O elimination from cyclo[CH(O)CHCHCHCHCH]* to give C₆H₆* and O* on the (100) facet of Ir was studied in rev-vdW-DF2, where its stretched O-C bond length in the TS geometry (bond breaking) equals 1.92 angstrom, its abs(ν_imag) at the TS, rigid slab equals 367 cm⁻¹, its net Bader charge of the adsorbate at the transition state equals -0.69 e and its ZPE correction to Ea,fwd equals -0.04 eV.